formula & space group & theory & result \\
\hline
Ag$_{2}$TeO$_{5}$ & Cc & r²SCAN with spin–orbit coupling & spin splitting of the valence band 39 meV; conduction-band spin splitting 12 meV; CB spin-splitting coefficient α 0.14 eV Å \\
Na$_{3}$TbMo$_{2}$O$_{6}$ & C2/m & r²SCAN+U & K$_{0}$ 101 GPa \\
Ca4Au3Ga & Pmm2 & r2SCAN & number of electrons in occupied 5d states per Au atom 9.8; E$_{F}$-referenced center of mass of the occupied Au 5d partial DOS -4.83 eV; number of electrons in occupied 4s states per Ga atom 1.7; E$_{F}$-referenced center of mass of the occupied Ga 4s partial DOS -5.99 eV; number of electrons in occupied 4p states per Ga atom 3.0; E$_{F}$-referenced center of mass of the occupied Ga 4p partial DOS -1.70 eV \\
LaSe$_{2}$F & P-1 & r2SCAN & principal EFG component V$_{zz}$ at the La site 8.53 ×10²¹ V/m²; asymmetry parameter of the electric field gradient at La 0.36; La quadrupolar coupling constant C$_{Q}$ (absolute value) 42.5 MHz; highest zero-field quadrupole resonance frequency of the La nuclei 8.99 MHz; principal EFG component V$_{zz}$ at the F site -3.68 ×10²¹ V/m²; asymmetry parameter of the electric field gradient at F 0.15 \\
Pr$_{7}$AlBr$_{12}$ & R-3 & r²SCAN+rVV10 & mean atomic volume 33.7 Å^3/atom \\
Nb4SnB3 & P63/mmc & r2SCAN & average imaginary part of the interband relative permittivity (800–2500 nm) 31 \\
CaPb$_{3}$S$_{4}$ & Cmmm & r²SCAN+rVV10 & principal EFG component V$_{zz}$ at the Ca site 0.21 ×10²¹ V/m²; asymmetry parameter of the electric field gradient at Ca 0.60; Ca quadrupolar coupling constant C$_{Q}$ (absolute value) 0.212 MHz; highest zero-field quadrupole resonance frequency of the Ca nuclei 0.044 MHz \\
Cs$_{2}$OsBrCl$_{5}$ & I4mm & r²SCAN+rVV10 & magnetic moment per atom 0.00 μ_B/atom \\